Task: estimate the r2SCAN+rVV10 result for one Pd atom on suspended single-layer 1H-WSe2 with a vacancy cluster of one W plus three nearest-neighbour Se atoms, cut from the top face (adsorbed from above).
Answer: Q_B(Pd) -0.07 e, Hirshfeld spin moment of Pd 0.00 Bohr magnetons, total magnetic moment 0 Bohr magnetons, closest Pd–Se distance 2.44 Å and closest Pd–W distance 2.87 Å

Q: What does r2SCAN+rVV10 give for one Pd atom on free-standing monolayer 1H-MoS2 with one S vacancy in the upper face, at 2% biaxial tension (where it lands from below)?
A: The Q_B(Pd) is 0.23 e, the Hirshfeld spin moment of Pd is 0.00 Bohr magnetons, the total magnetic moment is 0 Bohr magnetons, the closest Pd–S distance is 2.31 Å and the closest Pd–Mo distance is 2.72 Å.